First-principles data

| Formula | Space group | System | Method | Remark | Result |
|---|---|---|---|---|---|
| Al$_7$AsP$_6$ | Cm | neutral vacant Al site (Va$_\text{Al}$) (site 3 of 7), 42-atom cell | WC | - | calculated largest energy gap near the Fermi level 1.089 eV; calculated occupied-unoccupied gap 0.000 eV |
| D03 AlFe$_3$ | - | - | LDA | doubtful: the average over energy may be far from the value at the Fermi level itself, and can even change the other way | electronic DOS in a window of about ±0.4 eV centered on the Fermi energy 1.177 states/eV per atom; spin polarization ratio near the Fermi energy -3.48 % |
| O$_2$Sn (0001) | P3$_1$21 | 10.4 Å film | PBE+D3(BJ) | doubtful: it includes the strain energy of another functional's geometry | E$_{surf}$ 0.8 J/m2 |
| GeO$_2$Sn | P4/nmm | neutral Ge antisite on the Sn site (Ge$_\text{Sn}$), under -0.75% of biaxial strain in the (001) plane, 32-atom cell, from the pure elements | MACE-MPA-0 (machine-learned potential) | doubtful: it includes the strain energy of another functional's geometry | E$_f$ 0.4 eV |
| S$_3$SeSn$_2$ | Cm | nanosheet, 1 layer | LDA | doubtful | E$_{vac}$ − E$_{CBM}$ 5.7 eV |
| Ag$_3$In | - | slab model of the (111) surface, about 10 Å thick, with Sn for the outermost In | PBEsol | - | workfunction 4.5 eV |
| HfO$_8$Zr$_3$ | Amm2 | N replacing O (N$_\text{O}$) (site 1 of 6), 12.5% N | mBJ | - | total spin magnetic moment of the cell 1 Bohr magnetons; maximum spin magnetic moment on a single atom 0.556 Bohr magnetons |
| AsMn$_2$ | - | slab model of the (100) surface, about 7 Å thick, with Cu for the outermost Mn | PBE | - | workfunction 4.3 eV |